1. matlockite (PbFCl) [P4/nmm, tetragonal], (001)-plane biaxial strain: -2.25%: PBEsol strain perpendicular to the (001) plane 3.070 %